Computed values

Compound, Symmetry, System, Method, Remark, Result
Ta3TiC2Pb2, P3m1, -, PBEsol, -, bulk modulus B 159 GPa
L10 RhTi, -, +3% shear strain between [100] and [001], PBEsol, -, electronic density of states near the Fermi level (within about 0.2 eV) 1.218 states/eV per atom; ⟨vF⟩ 3.536 10⁵ m/s; ΔE vs. the undeformed cell 2.015 meV per atom; shear stress component 1.619 GPa
Cd3BeTe3S, R3m, -, PET-OMAD-S (machine-learned potential), -, E_f -0.41 eV/atom
Zr2SnSSe5, Cm, +1.6% biaxial strain in the (001) plane, rev-vdW-DF2, -, computed band gap Eg 0.00 eV
InSe, -, sheet, r²SCAN, -, mean 2D Young's modulus 53.43 N/m
As2SO2, P1, -, evGW@r²SCAN, -, computed band gap Eg 4.75 eV
Al2Ga3InAs2Sb4, P1, P1 order with 36% unlike pairs, HSE06, -, E_f -0.31 eV/atom
Cu3AuPd6, C2, on the lattice of Cu3AuAg6, r²SCAN, "doubtful: the average over energy may be far from the value at the Fermi level itself, and can even change the other way", electronic density of states near the Fermi level (within about 0.2 eV) 0.999 states/eV per atom